First-principles data

We ran B3LYP+D3(BJ) on MgZn5S6 [Cm] and found that its calculated band gap is 3.7 eV.
We ran SevenNet-0 (machine-learned potential) on AsCo4Ge [P-6m2] (remark: without LO-TO splitting) and found that its highest zone-center phonon is 249 cm⁻¹.
When iron orthotitanate [Fd-3m] is calculated with PBE, the lattice constant a is 8.524 Å, the density is 4.795 g/cm³ and the mean distance to the nearest neighbour is 1.932 Å. In experiments on it, a = 8.5 Å (ulvospinel, inverse spinel, approximate) and the density is 4.776 g/cm³ (ulvospinel).
When BaGeK2O4 [I-4] is calculated with SevenNet-0 (machine-learned potential), the formation energy is -2.0 eV per atom.
When AlCuNiRu [P4mm] (under uniaxial strain of -2% in the [001] direction) is calculated with RPBE, the volume is 13 Å³ per atom.
We ran LDA on Mo2ReS8W [Pmm2] and found that its formation energy is -1.1 eV per atom.
We ran TPSS on CInTi2 [P6_3/mmc] and found that its density of states within about 0.2 eV of the Fermi level is 0.302 states/eV per atom.
We ran revTPSS on C3GeSi3Sn [P3m1] (under uniaxial strain of +0.8% in the [11-20] direction) and found that its density of states within about 0.2 eV of the Fermi level is 0.129 states/eV per atom.
We ran LDA on Ag3Cu2NiSn2 [Amm2] ((010) biaxial strain, ε_∥ = -2.25%, ε_⊥ = 0) and found that its density of states within about 0.2 eV of the Fermi level is 0.395 states/eV per atom.
We ran PBE on Cl2NaTl [R-3m] (with the lattice vectors of KNaCl2) and found that its mean distance to the nearest neighbour is 2.944 Å and its mean distance from the Tl site to its 6 nearest neighbours is 3.180 Å.
We ran HSE06@PBE on a sheet of Hf2SnS3Se3 (-3% biaxial strain in its plane) and found that its calculated band gap is 1.2 eV.
When ordered Si0.5Ge0.5 [Pmma] is calculated with PBE, the lattice constant a is 3.965 Å, the lattice constant b is 3.974 Å, the lattice constant c is 5.606 Å, the density is 3.786 g/cm³, the mean distance to the nearest neighbour is 2.410 Å and the shortest distance from Ge to its first shell of neighbours is 2.431 Å.
We ran PBE+D3(BJ) on AsB3Ga3N5 [P3m1] (under biaxial strain of -0.8% in the (0001) plane) and found that its energy relative to the unstrained cell is 1.880 meV/atom and its mean in-plane stress, positive in tension is -3.635 GPa.
We ran PBEsol on ClLi4P [R-3m] ((0001) biaxial strain, ε_∥ = +2%, ε_⊥ = 0) and found that its electron effective mass is 0.31 electron masses.
When ordered In0.5Ga0.5N [Cm] is calculated with PBEsol, the volume is 13 Å³ per atom.
When NaBiS2 [R-3m] (+1% uniaxial strain along [11-20]) is calculated with PBEsol, the volume is 24 Å³ per atom.
When a sheet of NbWTe4 (+1% uniaxial strain along a shortest lattice vector) is calculated with LDA, the work function is 5.2 eV.
We ran PBEsol on CN3Nb2Ta2 [P3m1] (under biaxial strain of +1.5% in the (0001) plane) and found that its density of states within about 0.2 eV of the Fermi level is 0.271 states/eV per atom.
We ran PBEsol on Pt3Rh [Cmmm] and found that its density is 19.52 g/cm³, its mean distance to the nearest neighbour is 2.745 Å, its lattice constant a is 5.493 Å, its lattice constant b is 7.766 Å, its lattice constant c is 2.745 Å and its mean distance from the Rh site to its 12 nearest neighbours is 2.746 Å.
When ordered Ba0.5Ca0.5F2 [P4/mmm] is calculated with PBE, the formation energy is -3.9 eV per atom.
When Heusler AlRu2Ta [Fm-3m] (with the lattice vectors of MoRu2Al) is calculated with r²SCAN+rVV10, the bulk modulus is 307 GPa.
We ran PBEsol on Al2GaN4Sc [Cm] and found that its volume is 12 Å³ per atom.
When InN3ScY [P3m1] is calculated with r2SCAN (remark: doubtful: it includes the strain energy of another functional's geometry), the formation energy is -1.3 eV per atom.
When Ga2InN3 [P3m1] (applied [11-20]–[0001] shear of +6.75%) is calculated with PW91, the calculated smallest direct gap is 0.378 eV.
When CKO2 [Pbam] (applied [010]–[001] shear of +4.5%) is calculated with PBEsol, the calculated band gap is 2.7 eV.
We ran GFN1-xTB (tight binding) on brookite titanium dioxide [Pbca] ((001) biaxial strain, ε_∥ = +2.4%, ε_⊥ = 0) and found that its calculated smallest direct gap is 2.101 eV. In the lab, unstrained TiO2 (brookite, Pbca) shows a band gap of 3.0 eV.
We ran rev-vdW-DF2 on C2Ge3PbSi4 [R3m] (under biaxial strain of +1.2% in the (0001) plane) and found that its volume is 18 Å³ per atom.
We ran SCAN on As2Cs2Sn [Ibam] and found that its electron effective mass is 0.21 electron masses.
We ran PBE on Pb2ZrTiO6 [Pmm2] (+1.2% biaxial strain in the (001) plane) and found that its longest distance from Pb to its first shell of neighbours is 2.961 Å and its strain normal to the (001) plane is -2.776 %.
We ran PBE on BiRuO3 [R3c] and found that its density of states within about 0.2 eV of the Fermi level is 0.688 states/eV per atom, its shear modulus (Hill average) is 54.79 GPa, its Young's modulus (Hill average) is 146.6 GPa, its elastic constant C11 is 265.7 GPa, its elastic constant C12 is 185.3 GPa and its elastic constant C13 is 100.0 GPa.
When Cd4HgTe6Zn [Cm] (external pressure of 4 GPa) is calculated with HSE06@PBE, the calculated band gap is 1.3 eV.
We ran PBEsol on NaO9W3 [P6/mmm] and found that its density of states within about 0.4 eV of the Fermi level is 0.141 states/eV per atom.